Calculated properties

N3Ti2Zr in Immm, orthorhombic, (010) slab, slab thickness = 4.4 Å by DFT-r2SCAN (remark: doubtful: it includes the strain energy of another functional's geometry) -> surface energy 1.44 J/m²
MoP in P63/mmc, (11-20) surface, 6.4 Å film by PET-MAD-S 1.6 (machine-learned potential) -> surface energy 2.22 J/m²
CaLa5 in C2/m, (010) surface, 3.8 Å film by DFT-PBEsol -> surface energy 1.12 J/m²
ScAlN2 in P4/mmm, (110) surface, 6.4 Å film by DFT-PBE (remark: doubtful: it includes the strain energy of another functional's geometry) -> surface energy 0.92 J/m²
InN3ScY in I4mm, tetragonal, (110) slab, slab thickness = 4.7 Å by PET-OMat-S (machine-learned potential) -> surface energy 0.79 J/m²
orthorhombic platinum monosilicide, (001) slab, slab thickness = 8.9 Å by DFT-PBE (remark: doubtful: it includes the strain energy of another functional's geometry) -> surface energy 1.43 J/m²
PdAl2 in Fm-3m, (111) surface, 10.3 Å film by DFT-PBEsol (remark: doubtful: it includes the strain energy of another functional's geometry) -> surface energy 1.22 J/m²
rammelsbergite (NiAs2) in Pnnm, (010) surface, 14.4 Å film by DFT-PBEsol -> surface energy 1.18 J/m²